* Rb2Al2Si3O10 [Fdd2, no. 43], substitutional F on the O site: the study of a defect (r2SCAN, against HSE06's band edges) ΔHf of the defect at EF = E_VBM + Eg/2 in its most favorable growth limit 0.33 eV
* RbBaH3 [P4/nmm, no. 129], vacancy on the H sublattice: the study of a defect (r2SCAN, against HSE06's band edges, with one trapped carrier's self-interaction removed) ΔHf of the defect at EF = E_VBM + Eg/2 in its most favorable growth limit -0.34 eV